Compound & Space group & Functional & Remark & Result \\
\hline
Cd$_6$SSe$_3$Te$_2$ & P3m1 & MACE-MPA-0 (machine-learned potential) & - & C44 11.52 GPa; Poisson's ratio (Hill) 0.343 \\
Nb$_2$WCo$_9$ & R3m & PET-OMat-S (machine-learned potential) & - & C44 104.6 GPa; max. Γ phonon freq. (computed cell) 281.4 cm⁻¹; Poisson's ratio (Hill) 0.275; longitudinal wave speed c$_L$ in a polycrystal 6.011 km s⁻¹; polycrystalline shear wave velocity 3.347 km s⁻¹; elastic Debye temperature θ$_D$ 486.2 K \\
Ge$_4$TeSe$_3$ & R3m & MACE-MPA-0 (machine-learned potential) & - & C44 17.50 GPa; max. Γ phonon freq. (computed cell) 156.1 cm⁻¹; alloy formation enthalpy from the R3m parent compounds GeTe and GeSe 12.46 meV per atom; Poisson's ratio (Hill) 0.311; longitudinal wave speed c$_L$ in a polycrystal 3.155 km s⁻¹; polycrystalline shear wave velocity 1.654 km s⁻¹ \\
SrPbF$_4$ & R$\bar{3}$m & SevenNet-0 (machine-learned potential) & - & C44 29.54 GPa; Poisson's ratio (Hill) 0.306; longitudinal wave speed c$_L$ in a polycrystal 4.075 km s⁻¹; polycrystalline shear wave velocity 2.155 km s⁻¹; elastic Debye temperature θ$_D$ 277.1 K \\
In$_5$As$_2$Sb$_3$ & R3m & DFT (PBEsol) & - & C44 19.43 GPa; Poisson's ratio (Hill) 0.302; empirical Vickers hardness estimate 3.202 GPa; longitudinal wave speed c$_L$ in a polycrystal 3.643 km s⁻¹; polycrystalline shear wave velocity 1.939 km s⁻¹; elastic Debye temperature θ$_D$ 203.0 K \\
InGa3Al2P6 & P3m1 & GFN1-xTB (tight binding) & - & C44 28.71 GPa; Poisson's ratio (Hill) 0.283; empirical Vickers hardness estimate 5.430 GPa \\
TiNi$_3$Al$_2$ & P$\bar{3}$m1 & PET-OMat-S (machine-learned potential) & - & C44 53.87 GPa \\
chalcopyrite LiInTe2 & I-42d & CHGNet 0.3.0 (machine-learned potential) & - & C44 2.37 GPa; Poisson's ratio (Hill) 0.472; longitudinal wave speed c$_L$ in a polycrystal 2.718 km s⁻¹; polycrystalline shear wave velocity 0.625 km s⁻¹; elastic Debye temperature θ$_D$ 65.70 K \\
Ni2MnFe & P4/mmm & PET-OMat-S (machine-learned potential) & - & C44 105.4 GPa; Poisson's ratio (Hill) 0.247; longitudinal wave speed c$_L$ in a polycrystal 4.333 km s⁻¹; polycrystalline shear wave velocity 2.510 km s⁻¹; elastic Debye temperature θ$_D$ 365.9 K \\
In$_2$Ga$_2$SbP$_3$ & R3m & SevenNet-l3i5 (machine-learned potential) & doubtful: the cell is unstable against strain in DFT & C44 26.99 GPa; Poisson's ratio (Hill) 0.266; empirical Vickers hardness estimate 4.702 GPa; longitudinal wave speed c$_L$ in a polycrystal 4.554 km s⁻¹; polycrystalline shear wave velocity 2.572 km s⁻¹; elastic Debye temperature θ$_D$ 288.4 K \\
MoGeSi & I4mm & SevenNet-0 (machine-learned potential) & - & C44 49.32 GPa \\
hexagonal WO$_3$ & P6/mmm & r2SCAN meta-GGA & - & C44 64.77 GPa \\
Ti$_2$Mo$_2$CN & I$\bar{4}$m2 & PET-OMAD-S (machine-learned potential) & - & C44 88.62 GPa \\
FeCoNi$_2$ & P4mm & PET-OMat-S (machine-learned potential) & - & C44 97.73 GPa; Poisson's ratio (Hill) 0.318; longitudinal wave speed c$_L$ in a polycrystal 5.588 km s⁻¹; polycrystalline shear wave velocity 2.886 km s⁻¹; elastic Debye temperature θ$_D$ 432.3 K \\
HgZnSeS & R3m & SevenNet-l3i5 (machine-learned potential) & - & C44 14.40 GPa; Poisson's ratio (Hill) 0.353; longitudinal wave speed c$_L$ in a polycrystal 3.357 km s⁻¹; polycrystalline shear wave velocity 1.602 km s⁻¹; elastic Debye temperature θ$_D$ 182.9 K \\
Al5PAs3Sb & R3m & PET-MAD-S 1.6 (machine-learned potential) & - & C44 34.22 GPa \\